{"compound": "bare TiSi₂(001) in the C54 phase", "system": "reaction Si(nPr)(OMe)3 → C6H15O3Si* + H* (by C-H scission; Si(nPr)(OMe)3 = trimethoxy(propyl)silane), 1.57 nm² supercell", "method": "optB88-vdW//r2SCAN+rVV10", "remark": "not checked against measurements; the slab has a lower form", "ΔE_rxn (separated reactants → adsorbed products) [eV]": -1.16}
{"compound": "dissociation of adsorbed HCOOH into adsorbed HCOO and H on Cl-precovered Mo(110) (5.3 Cl atoms per nm²)", "system": "surface cell area 1.12 nm²", "method": "RPBE//rev-vdW-DF2", "remark": "not checked against measurements; the layer rearranges into a higher form than its reference, and a lower one may exist", "ΔrE for separately adsorbed species [eV]": -1.32}
{"compound": "amorphous HfO₂ surface with an OH density of 6.7 nm⁻²", "system": "reaction O-H* + Hf(NMe2)4 → O-Hf(NMe2)3* + HNMe2 (Hf(NMe2)4 = tetrakis(dimethylamido)hafnium) at a full inhibitor layer of ethanethiol (bound by EtSH + OH* → C2H5S* + H2O; 3.3 per nm²), 1.19 nm² supercell, gas pressure 10 Pa", "method": "transition-state theory on r2SCAN+rVV10", "remark": "not checked against measurements; from a constrained structure, not a true saddle; one patch of a glass that a learned potential made; with estimated vibrations", "log10 of the net rate per site in s⁻¹ at 150 °C, ignoring competing reactions": -9.1, "log10 of the net rate per site in s⁻¹ at 250 °C, ignoring competing reactions": -8.4, "log10 of the net rate per site in s⁻¹ at 350 °C, ignoring competing reactions": -7.9}
{"compound": "Si(100)-(2×1), with one F on each dimer atom", "system": "etch step (*Si)2(*SiF)SiF + HF(g) → (*Si)2SiF2 + *SiHF (HF breaking the Si-Si dimer bond; biaxially strained by -2%), 1.14 nm² cell", "method": "HSE06-D3(BJ)//r2SCAN+rVV10", "remark": "not checked against measurements", "binding energy of the reactant to the surface (negative if bound) [eV]": -0.31, "E_rxn (product minus isolated reactants) [eV]": -1.30}
{"compound": "LaRhGe3", "space_group": "I4mm", "system": "r2SCAN structure", "method": "HSE06 + Boltzmann transport with a constant mean free path", "remark": "not checked against measurements", "transverse ordinary magnetoresistance Δρ/ρ0 (three-axis mean, B × mean free path = 100 T·nm) [%]": 1.1, "transverse ordinary magnetoresistance Δρ/ρ0 (three-axis mean, B × mean free path = 1000 T·nm) [%]": 34, "orbital Δρ∥/ρ0 averaged over three axes at Bℓ = 100 T·nm [%]": 0.53, "orbital Δρ∥/ρ0 averaged over three axes at Bℓ = 1000 T·nm [%]": 12}
{"compound": "one Cl atom replacing one O atom in a-InGaZnO₄ at a reduced density of 5.53 g/cm³", "system": "O position, pre-defect bond distances (Å): 2.07 (Zn), 2.09 (In), 2.15 (In), 2.17 (Zn)", "method": "HISS", "remark": "a learned potential made the glass; not checked against measurements; one site in one model", "ΔE_rxn of O vacancy filling (½Cl₂ reference, charge 0 → +1, EF = EC, negative when favored) [eV]": -1.52, "ΔE_rxn of O vacancy filling (½Cl₂ reference, charge +2 → +1, EF = EC, negative when favored) [eV]": -2.54}
{"compound": "reaction Ru(dmbd)* + O* → Ru(CH3C(CH)C(CH2)CH3)* + OH* on Ru(10-15)", "system": "dmbd: 2,3-dimethylbutadiene", "method": "harmonic transition-state theory on r2SCAN+rVV10//rev-vdW-DF2", "remark": "the same calculation in rev-vdW-DF2 missed its lab check on barriers", "log10 k_fwd (s⁻¹ per site, unit coverages) at 200 °C": -3.1, "log10 k_fwd (s⁻¹ per site, unit coverages) at 300 °C": -0.2, "log10 k_fwd (s⁻¹ per site, unit coverages) at 400 °C": 1.8, "base-10 logarithm of the per-site reverse rate constant in s⁻¹ at 300 °C and unit coverages": 2.0}
{"compound": "CF₃CO* → CF₂CO* + F* on Rh(211)", "method": "optB88-vdW//rev-vdW-DF2", "remark": "the same calculation in rev-vdW-DF2 missed its lab check", "forward barrier Ea,fwd, referenced to the adsorbed reactant [eV]": 0.88}
{"compound": "amorphous In-Ga-Zn oxide (In:Ga:Zn = 3:1:2)", "system": "In atom (bonded to 6 O; 2.92 Å from the defect) at interstitial H (charge +1; as a hydroxyl; nearest metals In at 2.6 Å, In at 2.7 Å, In at 2.8 Å, Ga at 2.8 Å and In at 2.9 Å)", "method": "DFT-r2SCAN", "remark": "not checked against measurements; a learned potential made the glass; without the cell's charged background, about 0.2 eV higher per unit of positive charge; with the core hole its sign may differ", "In 1s BE shift (initial state only) vs. mean In BE of the defect-free film [eV]": -0.61, "initial-state indium 1s core-electron binding energy minus that of the same atom without the defect [eV]": 0.05}
{"compound": "low-cristobalite SiO₂(101) carrying 4.9 single silanol (≡Si–OH) sites per nm²", "system": "etch step (*O)3Si(NH2) + H2O(g) → (*O)2Si(NH2)(OH) + *OH (H2O breaking the Si-O back bond), 1.63 nm² surface cell", "method": "HSE06-D3(BJ)//r2SCAN+rVV10", "remark": "r2SCAN+rVV10 missed its lab check on barriers", "forward barrier from the adsorbed state [eV]": 1.67, "ETS (relative to separated reactants) [eV]": 1.10, "reverse barrier height [eV]": 0.56}
{"compound": "the Al-terminated θ-CuAl2(110) / 3.3 O atoms per nm² / Al2-terminated θ-CuAl2(110) junction", "system": "listed from the bottom up, close-packed rows parallel", "method": "DFT-PBEsol", "remark": "the same calculation in r2SCAN missed its lab check; an idealized interface", "lowest work of separation over all cuts [J m⁻²]": 2.42}
{"compound": "hydrogenated amorphous silicon nitride (SiN:H) with 20% H (modelled as Si44N62H26)", "system": "reaction Si-H + CH3OH → Si-OCH3 + H2 of one molecule with one Si-H bond, at one 1.47 Å bond picked for a low transition state, with the attacked Si bonded to 1 H and 3 N, and the leaving H to 1 Si", "method": "r2SCAN+rVV10", "remark": "this method missed its lab check on reaction energies; the glass is a bond-switching model", "reaction energy ΔE (from the isolated molecule and bare glass, byproduct released as gas, negative if favorable) [eV]": -0.96}
{"compound": "WOCl₄", "space_group": "I4, No. 79", "method": "r2SCAN+rVV10//rev-vdW-DF2", "remark": "not checked against measurements; has imaginary modes", "harmonic-phonon ΔHf at 298 K relative to W(s), O₂(g) at 1 bar and Cl₂(g) at 1 bar [eV/atom]": -1.420}
{"compound": "HF on AlN(0001) terminated by a 3:1 mix of OH and H₂O on the top Al atoms", "system": "coverage 1.00 per nm², reacted: split into F (unbound) and H (on O), 1 F-H bond opened", "method": "ωB97M-V//r2SCAN+rVV10", "remark": "not checked against measurements; the slab has an unscreened polarization field; the surface is metastable, as it has a lower form; other products may be lower", "reactive adsorption energy relative to the gas-phase molecule (negative = exothermic) [eV]": -0.76}
{"compound": "cyclic C(CHCH₃)CHCHCHCH adsorbed on the Ni(111) surface", "method": "rev-vdW-DF2", "minimum bond length from adsorbed-species carbon to surface nickel [Å]": 1.98, "longest C-C bond length in the adsorbate [Å]": 1.51}
{"compound": "alpha-Ge", "system": "Si-O pair (Si_Ge–Oᵢ), at the measured lattice, charge 0, atom: Ge with 1 O at 1.79 Å and 3 Ge at 2.42 Å, 1.8 Å from the defect", "method": "DFT-r2SCAN", "ground-state Bader charge of Ge [e]": 0.55, "change in Ge Bader charge relative to the perfect crystal [e]": 0.55}
{"compound": "aqueous cleavage of the Si-N bond of SiH2(NH2)-NHSiH3 (a cluster model of hydrogen-rich nitride or polysilazane) by F⁻", "system": "explicit solvation by 3 further H2O, 1 mol dm⁻³ etchant, by an associative mechanism", "method": "ωB97M-V/SMD//B3LYP-D4", "remark": "this method missed its lab check", "Gibbs energy ΔG at 25 °C of the third intermediate (an adduct) referenced to infinitely separated reactants [kJ/mol]": 29.6, "TS4 Gibbs energy ΔG referenced to the separate reactants at 25 °C (transfer of hydrogen) [kJ/mol]": 50.6, "G_rel of the 4th intermediate (adduct, 25 °C, separated reactants as reference) [kJ/mol]": 42.8, "G_rel of the 5th TS (Si-N bond scission, T = 25 °C, referenced to separated reactants) [kJ/mol]": 44.1, "G(product complex) − G(separated reactants) at 25 °C [kJ/mol]": -3.3}
{"compound": "Si(001)-2×1 with H background coverage around the reaction site and one P atom just beneath that site", "system": "reaction Cl* + H* → HCl(g) (recombinative desorption) at neighbouring atoms of two dimers in one row (Si-Cl and Si-H), 2.36 nm² surface cell", "method": "r2SCAN+rVV10", "remark": "this method missed its lab check on barriers", "energy barrier [eV]": 2.04, "barrier for the back reaction of the adsorbed products [eV]": 0.03, "energetic span of the reaction path, desorption included (largest rise from any state to a later one) [eV]": 2.18}
{"compound": "water interstitial (H2O or 2 OH) in amorphous In-Ga-Zn oxide of atomic ratio In:Ga:Zn = 1:2:1", "method": "DFT-HSE06", "remark": "a learned potential made the glass; not checked against measurements, and a related check on crystals missed", "standard deviation over sites beside voids of the energy as two hydroxyls less that as the whole molecule [eV]": 0.24}
{"compound": "La-Mo co-doped m-ZrO₂ (P21/c), 6.25 cat% La and 3.12 cat% Mo", "system": "fully relaxed, single Zr₂₉La₂MoO₆₄ SQS", "method": "r2SCAN+rVV10", "density ρ [g/cm³]": 5.889, "effective polar phonon wavenumber [cm⁻¹]": 331}
{"compound": "gaseous In(allyl)", "system": "name: (allyl)indium", "method": "PBE0-D3(BJ)//ωB97X-D3(BJ)", "remark": "not checked against measurements", "vertical detachment energy of the anion [eV]": 0.38}
{"compound": "the aqueous cleavage of the Si-N bond of Si(OSiH3)2(OH)-NHSiH3 (a cluster model of silicon oxynitride) by water", "system": "3 further explicit waters, in pure water, associative path", "method": "ωB97M-V/SMD//B3LYP-D4", "remark": "this method missed its lab check", "Eel(reactant complex) − Eel(separated reactants) [kJ/mol]": -34.2, "relative electronic energy of TS1 (Si–O bond forming, separated reactants = 0) [kJ/mol]": -7.7, "electronic energy of the first intermediate (adduct) relative to the separated reactants [kJ/mol]": -11.7, "TS2 electronic energy (H transfer, vs. free reactants) [kJ/mol]": 21.2, "Eel(INT2, adduct) − Eel(separated reactants) [kJ/mol]": 9.5, "E_elec(TS3, H transfer) − ΣE_elec(isolated reactants) [kJ/mol]": 11.8}
{"compound": "elementary step CH₃OH* + F* → CH₃O* + HF* on Ir(111)", "method": "harmonic transition-state theory on r2SCAN+rVV10//rev-vdW-DF2", "remark": "the same calculation in rev-vdW-DF2 missed its lab check on barriers", "base-10 logarithm of the per-site reverse rate constant in s⁻¹ at 300 °C and unit coverages": 12.7}
{"compound": "initially bare bixbyite In2O3(111), after replacing 6.8 O per nm² by 2 F each", "system": "reaction O(surface) + F2(g) → 2 F(surface) + 1/2 O2(g), 1.78 nm² cell", "method": "rev-vdW-DF2//r2SCAN+rVV10", "remark": "not checked against measurements; a rebuilt layer, which a real surface needn't reach", "mean differential reaction energy over the range from zero to this coverage [eV]": -4.34}